Ru2VIn (space group P4/mmm) was studied in r²SCAN, where its E_form of the lowest-energy stoichiometric antisite pair equals 0.81 eV.
ZrNiCd (space group P-62m) (elements: metals) was studied in r²SCAN, where its E_form of the lowest-energy stoichiometric antisite pair equals 0.27 eV.
LiPa3O8 (space group Pm-3m) was studied in HSE06, where its E_form of the lowest-energy stoichiometric antisite pair equals 1.09 eV.
ordered Hg0.75Cd0.25Te (space group P-43m) was studied in r²SCAN, where its E_form of the lowest-energy stoichiometric antisite pair equals -0.01 eV.
ordered Ba0.5Ca0.5Hg (space group Fm-3m) (elements: metals) was studied in r²SCAN, where its E_form of the lowest-energy stoichiometric antisite pair equals -0.10 eV.
Pd7B3 (space group P63mc) was studied in r2SCAN+rVV10 (remark: another defect is cheaper), where its E_form of the lowest-energy stoichiometric antisite pair equals 4.17 eV.
Within r²SCAN, Y2Ni2In (space group P4/mbm) is found to have an E_form of the lowest-energy stoichiometric antisite pair of 1.76 eV.
Within r²SCAN, MnCo2Al4 (space group R-3m) (elements: metals) is found to have an E_form of the lowest-energy stoichiometric antisite pair of 1.25 eV.
Within r²SCAN, Mn5Sn7 (space group I4mm) (remark: another defect is cheaper) is found to have an E_form of the lowest-energy stoichiometric antisite pair of 1.19 eV.
Within HSE06, Ag2CuSbS4 (space group I-4) (elements: metals) is found to have an E_form of the lowest-energy stoichiometric antisite pair of 0.15 eV.
Within r²SCAN, Ag2HfS3 (space group Cmce) is found to have an E_form of the lowest-energy stoichiometric antisite pair of 1.65 eV.
Within r²SCAN, Cs3BAs2 (space group C2/c) is found to have an E_form of the lowest-energy stoichiometric antisite pair of 2.75 eV.
YCuIn (space group P-62m) was studied in r²SCAN, where its E_form of the lowest-energy stoichiometric antisite pair equals 0.82 eV.
Within r2SCAN+rVV10, ordered Cd0.2Zn0.8Se (space group I-4m2) is found to have an E_form of the lowest-energy stoichiometric antisite pair of 0.01 eV.
Y6MoO12 (space group R-3) (elements: metals) was studied in r²SCAN, where its E_form of the lowest-energy stoichiometric antisite pair equals 1.56 eV.
A15 Nb3Sn (space group Pm-3n) (elements: metals) was studied in LDA, where its E_form of the lowest-energy stoichiometric antisite pair equals 0.52 eV.
Cu2HgSiSeS3 (space group Cm) was studied in HSE06, where its E_form of the lowest-energy stoichiometric antisite pair equals 0.35 eV.
Zr2TcFe3 (space group P6_3/mmc) was studied in r²SCAN, where its E_form of the lowest-energy stoichiometric antisite pair equals 0.29 eV.
FeAl6 (space group Cmcm) was studied in r²SCAN, where its E_form of the lowest-energy stoichiometric antisite pair equals 1.52 eV.
Within r²SCAN, SrLa2Te4 (space group I-42d) is found to have an E_form of the lowest-energy stoichiometric antisite pair of 0.04 eV.
Within r²SCAN, V5InC2 (space group Immm) is found to have an E_form of the lowest-energy stoichiometric antisite pair of 2.60 eV.
Within r2SCAN+rVV10, Sb4Te2S (space group R-3m) is found to have an E_form of the lowest-energy stoichiometric antisite pair of 0.38 eV.
Zr5Ge3 (space group P63/mcm) was studied in r²SCAN (remark: another defect is cheaper), where its E_form of the lowest-energy stoichiometric antisite pair equals 4.82 eV.
Within r²SCAN, Rh2PtSn4 (space group R-3m) is found to have an E_form of the lowest-energy stoichiometric antisite pair of 0.14 eV.